Simulation summary

r2SCAN+U gives Ni3Cr2O8 (space group C2221) an electron effective mass of 2.60 m_0.
r²SCAN predicts that NbULiO<sub>6</sub> (space group P2<sub>1</sub>/c, No. 14) has an electron effective mass of 1.80 m_0.
r²SCAN predicts that Mg<sub>2</sub>BN<sub>2</sub>Cl (space group Pbca, No. 61) has an electron effective mass of 0.42 m_0.
r2SCAN+rVV10 gives CeBi3S6 (space group P21/m) an electron effective mass of 1.00 m_0.
r2SCAN+rVV10 predicts that PuSrBr<sub>6</sub> (space group R-3, No. 148) has an electron effective mass of 15.00 m_0.
r2SCAN+U gives MnMg<sub>4</sub>O<sub>5</sub> (space group C2/m, No. 12) an electron effective mass of 0.37 m_0.
r²SCAN gives Ti<sub>4</sub>Tl<sub>2</sub>O<sub>9</sub> (space group C2/m, No. 12) an electron effective mass of 2.90 m_0.
r²SCAN gives CeThTiN4 (space group Cmcm) an electron effective mass of 2.50 m_0.
r2SCAN+rVV10 predicts that TlZnInBr4 (space group P21/m) has an electron effective mass of 0.54 m_0.
r2SCAN+rVV10 predicts that CuBi<sub>2</sub>Cs<sub>4</sub>Cl<sub>12</sub> (space group C2/m, No. 12) has an electron effective mass of 4.10 m_0.
r²SCAN gives KVO2(HPO4) (space group Pbca) an electron effective mass of 5.60 m_0.
r2SCAN+rVV10 predicts that Sr4BiSbBr2 (space group P2/m) has an electron effective mass of 0.30 m_0.
r²SCAN predicts that Ni<sub>3</sub>NbMg<sub>2</sub>Sb<sub>3</sub> (space group Cc, No. 9) has an electron effective mass of 1.10 m_0.
r²SCAN predicts that thio-LISICON Li<sub>4</sub>GeS<sub>4</sub> has an electron effective mass of 0.79 m_0.
r2SCAN+rVV10 predicts that PaAgCaS<sub>4</sub> (space group Imma, No. 74) has an electron effective mass of 4.70 m_0.
r²SCAN predicts that Na<sub>4</sub>O<sub>2</sub>F<sub>6</sub> (space group P-1, No. 2) has an electron effective mass of 4.00 m_0.
r²SCAN gives Be<sub>2</sub>InO<sub>6</sub>P (space group C2/c, No. 15) an electron effective mass of 0.63 m_0.
r²SCAN gives Cu<sub>2</sub>Tl<sub>3</sub>O<sub>4</sub> (space group C2/c, No. 15) an electron effective mass of 1.70 m_0.
r²SCAN predicts that RhPtCuS<sub>4</sub> (space group Imma, No. 74) has an electron effective mass of 0.47 m_0.
r²SCAN predicts that NaRaScSi2O7 (space group P21/m) has an electron effective mass of 0.50 m_0.
r²SCAN gives NbSr<sub>2</sub>O<sub>3</sub>N (space group Cmcm, No. 63) an electron effective mass of 0.30 m_0.
r2SCAN+U gives BaMoF6 (space group P-1) an electron effective mass of 12.00 m_0.
r²SCAN predicts that MgBa<sub>3</sub>Ge<sub>2</sub> (space group Ibam, No. 72) has an electron effective mass of 0.34 m_0.
r²SCAN gives SrRh2F11 (space group I4/mcm) an electron effective mass of 36.00 m_0.
r²SCAN gives NpTb<sub>2</sub>N<sub>4</sub> (space group Pbam, No. 55) an electron effective mass of 1.30 m_0.
r²SCAN gives ReK<sub>3</sub>H<sub>8</sub> (space group I-42m, No. 121) an electron effective mass of 1.80 m_0.
r²SCAN predicts that CaGeO3 perovskite (space group Pnma) has an electron effective mass of 0.51 m_0.
r²SCAN predicts that Gd<sub>2</sub>LiCsO<sub>4</sub> (space group Cmcm, No. 63) has an electron effective mass of 0.80 m_0.
r2SCAN+rVV10 predicts that C<sub>8</sub>H<sub>10</sub>N<sub>4</sub>Se<sub>2</sub> (space group C2/c, No. 15) has an electron effective mass of 2.80 m_0.
r2SCAN+rVV10 predicts that KPCl6 (space group F-43m) has an electron effective mass of 0.55 m_0.
r²SCAN predicts that Ca<sub>2</sub>MgC<sub>3</sub>O<sub>9</sub> (space group P31c, No. 159) has an electron effective mass of 2.40 m_0.
r²SCAN gives GaLaGe<sub>2</sub>O<sub>7</sub> (space group P2<sub>1</sub>/c, No. 14) an electron effective mass of 0.40 m_0.